HSE run on CuGaO2 (space group Pna21), -2.4% biaxial strain in the (010) plane finished: energy relative to the unstrained cell = 5.388 meV/atom, mean in-plane stress, positive in tension = -3.238 GPa
r²SCAN run on Nb4CoPt3Al4 (space group Pm, #6) finished: shortest distance from Pt to its first shell of neighbours = 2.412 Å, longest distance from Pt to its first shell of neighbours = 2.538 Å
MS2 run on TiAg2Al (space group Fm-3m, #225) finished: formation energy = -0.12 eV/atom
BEEF-vdW run on Sb4S3Se2Te (space group P3m1, #156), uniaxial strain ε = +0.75% along [1-100] finished: volume = 29.3 Å³/atom
EAM (force field) run on TiMo3 (space group R-3m, #166), ε_biax = -3% in the (11-20) plane finished: volume = 15.4 Å³/atom
HSE run on Pt2S2SeTe (space group P1, #1), P1 ordered phase, 58% dissimilar pairs (remark: doubtful: it includes the strain energy of another functional's geometry) finished: formation energy = -0.41 eV/atom
Vashishta (force field) run on keatite (silicon dioxide) (space group P43212, #96), uniaxial strain ε = -3% along [110] finished: energy relative to the unstrained cell = 1.732 meV/atom, uniaxial stress, positive in tension = -1.269 GPa
r²SCAN run on Zn2SSe (space group Cm, #8) finished: volume = 21.1 Å³/atom
r2SCAN+rVV10 run on Hf2Co7 (space group C2/m, #12) finished: net magnetic moment = 1.11 μB/atom
r²SCAN run on Pt5Zn3 (space group R-3m, #166) (remark: doubtful) finished: density of states within about 0.2 eV of the Fermi level = 0.414 states/eV per atom
HSE run on BaAgPTe4 (space group I-4) finished: calculated smallest direct gap = 1.565 eV, median energy of the optical transitions = 4.666 eV
HSE run on TaRu2Al2Ge (space group I4/mmm) (remark: without LO-TO splitting) finished: highest zone-center phonon frequency = 407 cm-1
GGA-PBEsol run on 9R-barium ruthenate (space group R-3m, #166), uniaxial strain ε = +0.75% along [1-100] finished: density of states within about 0.4 eV of the Fermi level = 0.593 states/eV per atom, energy relative to the unstrained cell = 0.296 meV/atom, uniaxial stress, positive in tension = 1.072 GPa
GGA-PBEsol run on Zn2OS (space group I-42d, #122) finished: mean electron effective mass = 0.15 m_e
r2SCAN+rVV10 run on VSiSe (space group P4/nmm) finished: density of states within about 0.2 eV of the Fermi level = 0.502 states/eV per atom
HSE06+D3 run on Bi4As2Se3 (space group P-3m1, #164), uniaxial strain ε = +1.5% along [1-100] finished: lattice constant a = 4.199 Å, lattice constant c = 16.66 Å, density = 8.055 g/cm³, mean distance to the nearest neighbour = 2.874 Å, shortest distance from Se to its first shell of neighbours = 2.832 Å, longest distance from Se to its first shell of neighbours = 3.083 Å